| Crystal | Space group | Case | Functional | Result |
|---|---|---|---|---|
| Ba2Ir3Pt | R-3m | - | DFT-PBEsol | mean density of states in a window of roughly ±0.4 eV centred on EF 0.838 states/eV per atom |
| Pd7Ni | Fm-3m | spins alternating (111) planes | DFT-PBEsol | mean density of states in a window of roughly ±0.4 eV centred on EF 1.777 states/eV per atom; largest atomic spin magnetic moment 0.857 μ_B; total energy minus that of the run with ferromagnetic starting moments 102.7 meV per Ni atom |